Calculated properties

formula  space group  method  magnetic moment per atom [Bohr magnetons per atom]
ordered Mg0.25Hg0.75Se  P-4m2, #115  r2SCAN+rVV10  0.00